First-principles data

[r2SCAN meta-GGA] tellurium dioxide (TeO2) (#43): ρ = 5.53 g cm⁻³, energy relative to competing phases = 14 meV/atom, energy of cohesion = 3.69 eV/atom; vs experiment: TeO2 (P41212): density 5.9 g/cm³, cohesive energy 3.57 eV per atom (heats of formation)
[r2SCAN+rVV10] CuTiS2 (P63mc): net spin moment = 0.00 μB/atom